First-principles data

## monoclinic BiMgVO5 (P2_1/c)
r2SCAN meta-GGA results
rms displacement along one axis at 298 K (Bi): 0.079 Å
rms displacement along one axis at 298 K (Mg): 0.082 Å
rms displacement along one axis at 298 K (V): 0.071 Å
rms displacement along one axis at 298 K (O): 0.098 Å

## spinel Y2CdSe4 (Fd-3m)
r2SCAN+rVV10 results
rms displacement along one axis at 298 K (Y): 0.109 Å
rms displacement along one axis at 298 K (Cd): 0.118 Å
rms displacement along one axis at 298 K (Se): 0.108 Å

## orthorhombic Zn7P10 (Fdd2)
r2SCAN meta-GGA results
rms displacement along one axis at 298 K (Zn): 0.114 Å
rms displacement along one axis at 298 K (P): 0.084 Å

## monoclinic ZnSO4·H2O (C2/c)
r2SCAN meta-GGA results
rms displacement along one axis at 298 K (Zn): 0.094 Å
rms displacement along one axis at 298 K (H): 0.164 Å
rms displacement along one axis at 298 K (S): 0.083 Å
rms displacement along one axis at 298 K (O): 0.111 Å

## monoclinic ScAsO3 (C2/c)
r2SCAN meta-GGA results
rms displacement along one axis at 298 K (Sc): 0.078 Å
rms displacement along one axis at 298 K (As): 0.079 Å
rms displacement along one axis at 298 K (O): 0.089 Å

## Co2ZrAl (Fm-3m)
r2SCAN meta-GGA results
rms displacement along one axis at 298 K (Co): 0.068 Å
rms displacement along one axis at 298 K (Zr): 0.058 Å
rms displacement along one axis at 298 K (Al): 0.069 Å

## spinel zinc chromite
r2SCAN+U results
rms displacement along one axis at 298 K (Zn): 0.069 Å
rms displacement along one axis at 298 K (Cr): 0.056 Å
rms displacement along one axis at 298 K (O): 0.066 Å

## monoclinic Sr5CaTe6 (C2/m)
r2SCAN+rVV10 results
rms displacement along one axis at 298 K (Sr): 0.109 Å
rms displacement along one axis at 298 K (Ca): 0.116 Å
rms displacement along one axis at 298 K (Te): 0.105 Å

## orthorhombic BaZnGeSe4 (Ama2)
r2SCAN+rVV10 results
rms displacement along one axis at 298 K (Ba): 0.123 Å
rms displacement along one axis at 298 K (Zn): 0.130 Å
rms displacement along one axis at 298 K (Ge): 0.107 Å
rms displacement along one axis at 298 K (Se): 0.117 Å

## orthorhombic Cs4Zn3F10 (Cmce)
r2SCAN meta-GGA results
rms displacement along one axis at 298 K (Cs): 0.135 Å
rms displacement along one axis at 298 K (Zn): 0.106 Å
rms displacement along one axis at 298 K (F): 0.140 Å

## cubic Eu2FeH6 (Fm-3m)
r2SCAN meta-GGA results
rms displacement along one axis at 298 K (Eu): 0.088 Å
rms displacement along one axis at 298 K (Fe): 0.077 Å
rms displacement along one axis at 298 K (H): 0.149 Å

## monoclinic NaAu(SO4)2 (P2_1/c)
r2SCAN meta-GGA results
rms displacement along one axis at 298 K (Na): 0.212 Å
rms displacement along one axis at 298 K (Au): 0.118 Å
rms displacement along one axis at 298 K (S): 0.123 Å
rms displacement along one axis at 298 K (O): 0.149 Å

## monoclinic AuGaSe2 (Cc)
r2SCAN+rVV10 results
rms displacement along one axis at 298 K (Au): 0.142 Å
rms displacement along one axis at 298 K (Ga): 0.115 Å
rms displacement along one axis at 298 K (Se): 0.113 Å

## orthorhombic TiSnS3 (Pnma)
r2SCAN+rVV10 results
rms displacement along one axis at 298 K (Ti): 0.121 Å
rms displacement along one axis at 298 K (Sn): 0.159 Å
rms displacement along one axis at 298 K (S): 0.108 Å

## rhombohedral NiMn2Ti3(PO4)6 (R3)
r2SCAN+U results
rms displacement along one axis at 298 K (Ni): 0.073 Å
rms displacement along one axis at 298 K (Mn): 0.099 Å
rms displacement along one axis at 298 K (Ti): 0.066 Å
rms displacement along one axis at 298 K (P): 0.066 Å
rms displacement along one axis at 298 K (O): 0.097 Å

## monoclinic AgGa5Se8 (C2)
r2SCAN meta-GGA results
rms displacement along one axis at 298 K (Ag): 0.152 Å
rms displacement along one axis at 298 K (Ga): 0.109 Å
rms displacement along one axis at 298 K (Se): 0.109 Å

## AcPaS4 (P4/mmm)
r2SCAN+rVV10 results
rms displacement along one axis at 298 K (Ac): 0.091 Å
rms displacement along one axis at 298 K (Pa): 0.082 Å
rms displacement along one axis at 298 K (S): 0.098 Å

## alpha-aluminum trihydride
r2SCAN meta-GGA results
rms displacement along one axis at 298 K (Al): 0.081 Å
rms displacement along one axis at 298 K (H): 0.148 Å

## orthorhombic Ba2MgBiSb (Cmc2_1)
r2SCAN+rVV10 results
rms displacement along one axis at 298 K (Ba): 0.126 Å
rms displacement along one axis at 298 K (Mg): 0.125 Å
rms displacement along one axis at 298 K (Bi): 0.123 Å
rms displacement along one axis at 298 K (Sb): 0.107 Å

## monoclinic MgCdTe2 (Pm)
r2SCAN+rVV10 results
rms displacement along one axis at 298 K (Mg): 0.153 Å
rms displacement along one axis at 298 K (Cd): 0.163 Å
rms displacement along one axis at 298 K (Te): 0.146 Å

## monoclinic Cr2VSe4 (C2/m)
r2SCAN meta-GGA results
rms displacement along one axis at 298 K (Cr): 0.080 Å
rms displacement along one axis at 298 K (V): 0.082 Å
rms displacement along one axis at 298 K (Se): 0.080 Å

## monoclinic Sr2VN3 (C2/c)
r2SCAN meta-GGA results
rms displacement along one axis at 298 K (Sr): 0.089 Å
rms displacement along one axis at 298 K (V): 0.066 Å
rms displacement along one axis at 298 K (N): 0.099 Å

## orthorhombic Sc3P (Pnma)
r2SCAN meta-GGA results
rms displacement along one axis at 298 K (Sc): 0.086 Å
rms displacement along one axis at 298 K (P): 0.083 Å

## Cs2Li3GaO4 (Ibam)
r2SCAN meta-GGA results
rms displacement along one axis at 298 K (Cs): 0.146 Å
rms displacement along one axis at 298 K (Li): 0.113 Å
rms displacement along one axis at 298 K (Ga): 0.085 Å
rms displacement along one axis at 298 K (O): 0.102 Å

## orthorhombic CaCuMg14O16 (Pmmm)
r2SCAN meta-GGA results
rms displacement along one axis at 298 K (Ca): 0.058 Å
rms displacement along one axis at 298 K (Cu): 0.065 Å
rms displacement along one axis at 298 K (Mg): 0.066 Å
rms displacement along one axis at 298 K (O): 0.067 Å

## hexagonal Mg7Si2O8(OH)6 (P6_3)
r2SCAN meta-GGA results
rms displacement along one axis at 298 K (Mg): 0.075 Å
rms displacement along one axis at 298 K (H): 0.142 Å
rms displacement along one axis at 298 K (Si): 0.060 Å
rms displacement along one axis at 298 K (O): 0.077 Å

## monoclinic scandium oxide fluoride (P2_1/c)
r2SCAN meta-GGA results
rms displacement along one axis at 298 K (Sc): 0.062 Å
rms displacement along one axis at 298 K (O): 0.070 Å
rms displacement along one axis at 298 K (F): 0.097 Å

## orthorhombic SrAlO(BO3) (Pccn)
r2SCAN meta-GGA results
rms displacement along one axis at 298 K (Sr): 0.098 Å
rms displacement along one axis at 298 K (Al): 0.082 Å
rms displacement along one axis at 298 K (B): 0.088 Å
rms displacement along one axis at 298 K (O): 0.104 Å

## tetragonal Ca2Mg2GeSi (P4mm)
r2SCAN meta-GGA results
rms displacement along one axis at 298 K (Ca): 0.108 Å
rms displacement along one axis at 298 K (Mg): 0.096 Å
rms displacement along one axis at 298 K (Ge): 0.092 Å
rms displacement along one axis at 298 K (Si): 0.092 Å

## monoclinic Cu2HgSnTeS3 (Cm)
r2SCAN meta-GGA results
rms displacement along one axis at 298 K (Cu): 0.139 Å
rms displacement along one axis at 298 K (Hg): 0.153 Å
rms displacement along one axis at 298 K (Sn): 0.103 Å
rms displacement along one axis at 298 K (Te): 0.109 Å
rms displacement along one axis at 298 K (S): 0.109 Å

## MnSeO4 (Pnma)
r2SCAN+U results
rms displacement along one axis at 298 K (Mn): 0.107 Å
rms displacement along one axis at 298 K (Se): 0.083 Å
rms displacement along one axis at 298 K (O): 0.112 Å

## YAlSe3 (Pm)
r2SCAN+rVV10 results
rms displacement along one axis at 298 K (Y): 0.112 Å
rms displacement along one axis at 298 K (Al): 0.113 Å
rms displacement along one axis at 298 K (Se): 0.117 Å